Calculated properties

| Compound | Symmetry | Case | Method | Work function [eV] |
|---|---|---|---|---|
| TiCu3 | Pmmn | (010) surface | r²SCAN | 4.55 |
| Ga<sub>2</sub>NV<sub>3</sub> | No. 213 | (211)-oriented surface | r²SCAN | 3.94 |
| CaCoSi<sub>2</sub> | No. 63 | (100)-oriented surface, spin-paired calculation | r²SCAN | 3.89 |
| MgRuSn<sub>4</sub> | No. 140 | (001)-oriented surface | r²SCAN+rVV10 | 3.74 |
| CsCl-type TbZn | - | (211)-oriented surface | GGA-PBEsol | 3.31 |
| CuSi<sub>4</sub>Ti<sub>2</sub> | No. 63 | (010)-oriented surface | r²SCAN | 4.16 |
| Be<sub>3</sub>Co<sub>4</sub>Ta | No. 123 | (112)-oriented surface, spin-paired calculation | r²SCAN | 4.78 |
| Au<sub>2</sub>BaCd<sub>5</sub> | No. 71 | (100)-oriented surface | r²SCAN | 3.55 |